Simulation summary

Within hybrid DFT (HSE06), tetragonal calcium indium zinc silicide (CaInZnSi₂) (space group No. 119) is found to have an electronic density of states near the Fermi level (within about 0.2 eV) of 0.284 states/eV per atom.

rhombohedral Y₄SeTe₂ (space group No. 166) was studied in SG4, where its electronic density of states near the Fermi level (within about 0.2 eV) equals 0.882 states/eV per atom.

In4Bi (space group P-3m1) was studied in DFT-PBEsol (remark: doubtful), where its electronic density of states near the Fermi level (within about 0.2 eV) equals 0.432 states/eV per atom.

Within WC, monoclinic vanadium chromium carbide (V₂Cr₂C₃) (space group No. 12) (biaxial ε_∥ = +1.5%, (001) plane) is found to have an electronic density of states near the Fermi level (within about 0.2 eV) of 0.677 states/eV per atom.

Within hybrid DFT (HSE06), tetragonal intermetallic PtInGa (space group No. 129) is found to have an electronic density of states near the Fermi level (within about 0.2 eV) of 0.329 states/eV per atom.

Zr3VO (space group Cmcm) (no spin) was studied in N12, where its electronic density of states near the Fermi level (within about 0.2 eV) equals 1.344 states/eV per atom.

Within rev-vdW-DF2, AgCu2In5 (space group Cm) is found to have an electronic density of states near the Fermi level (within about 0.2 eV) of 0.337 states/eV per atom.

monoclinic ordered ZrSi₀.₅Ge₁.₅ (space group No. 5) was studied in DFT-PBEsol, where its electronic density of states near the Fermi level (within about 0.2 eV) equals 0.325 states/eV per atom.

monoclinic VPtSe₃Te (space group No. 8) (biaxial ε_∥ = +2%, (100) plane) was studied in rev-vdW-DF2 (remark: doubtful: the average over energy may be far from the value at the Fermi level itself, and can even change the other way), where its electronic density of states near the Fermi level (within about 0.2 eV) equals 0.447 states/eV per atom and its degree of spin polarisation around E_F equals 47.00 %.

cubic plutonium germanide (PuGe₃) (space group No. 221) was studied in DFT (LDA) (remark: not the ground state; doubtful), where its electronic density of states near the Fermi level (within about 0.2 eV) equals 1.632 states/eV per atom.

Within BEEF-vdW, rhombohedral Cd₃Sn₂S₃Te₂ (space group No. 160) is found to have an electronic density of states near the Fermi level (within about 0.2 eV) of 0.088 states/eV per atom.

Within DFT (r2SCAN), IrCu3 (space group C2/m) (+2% biaxial strain in the (001) plane, other dimensions held) is found to have an electronic density of states near the Fermi level (within about 0.2 eV) of 0.673 states/eV per atom, a mean magnitude of the group velocity on the Fermi surface of 3.793 10⁵ m/s and an average in-plane stress (tensile positive) of 8.255 GPa.

monoclinic W₂ReS₄Se₂ (space group No. 8) was studied in r2SCAN+D3(BJ), where its electronic density of states near the Fermi level (within about 0.2 eV) equals 0.493 states/eV per atom.

Within DFT (LDA), tetragonal intermetallic Y₂PdAu₃Ga₄ (space group No. 115) (same cell size and shape as Y₂PdCu₃Ga₄) is found to have an electronic density of states near the Fermi level (within about 0.2 eV) of 0.450 states/eV per atom.

hexagonal zirconium chromium nitride (Zr₂CrN) (space group No. 194) was studied in optPBE-vdW (remark: not the ground state), where its electronic density of states near the Fermi level (within about 0.2 eV) equals 0.705 states/eV per atom, its degree of spin polarisation around E_F equals 20.30 % and its highest spin magnetic moment among all atomic sites equals 2.590 Bohr magnetons.

Within DFT-PBEsol, rhombohedral intermetallic Pt₃Cu₄ (space group No. 160) (1.5 GPa) is found to have an electronic density of states near the Fermi level (within about 0.2 eV) of 0.497 states/eV per atom.

Within r2SCAN+rVV10, trigonal ZrTaSTe₃ (space group No. 156) (biaxial ε_∥ = -3%, (0001) plane) is found to have an electronic density of states near the Fermi level (within about 0.2 eV) of 0.585 states/eV per atom.

YReCo4 (space group F-43m) was studied in DFT (r2SCAN) (remark: doubtful: two programs disagree under PBEsol), where its electronic density of states near the Fermi level (within about 0.2 eV) equals 0.962 states/eV per atom and its highest spin magnetic moment among all atomic sites equals 1.804 Bohr magnetons.

tetragonal intermetallic Co₄RhAl₅ (space group No. 123) was studied in DFT-PBEsol (remark: doubtful), where its electronic density of states near the Fermi level (within about 0.2 eV) equals 0.457 states/eV per atom.

orthorhombic intermetallic W₄Pd (space group No. 69) was studied in DFT (r2SCAN), where its electronic density of states near the Fermi level (within about 0.2 eV) equals 0.539 states/eV per atom.

Within hybrid DFT (HSE06), Ca2Co2O5 (space group P4/mmm) (remark: not the ground state; doubtful) is found to have an electronic density of states near the Fermi level (within about 0.2 eV) of 0.083 states/eV per atom, a degree of spin polarisation around E_F of 100 % and a highest spin magnetic moment among all atomic sites of 2.025 Bohr magnetons.

orthorhombic intermetallic SrPdIrAl₅ (space group No. 44) was studied in HLE17, where its electronic density of states near the Fermi level (within about 0.2 eV) equals 0.401 states/eV per atom.

Within MS0, tetragonal Ti₂Cu₂Co₂ZnAl (space group No. 115) (same cell size and shape as Ti₂Ir₂Co₂ZnAl) is found to have an electronic density of states near the Fermi level (within about 0.2 eV) of 0.893 states/eV per atom.

tetragonal yttrium antimonide (Y₂Sb) (space group No. 129) was studied in hybrid DFT (HSE06), where its electronic density of states near the Fermi level (within about 0.2 eV) equals 0.634 states/eV per atom, its Hill-averaged shear modulus G_H equals 40.34 GPa, its E_VRH equals 100.2 GPa, its elastic stiffness coefficient c11 equals 104.9 GPa, its elastic stiffness coefficient c12 equals 44.09 GPa and its elastic stiffness coefficient c13 equals 33.43 GPa.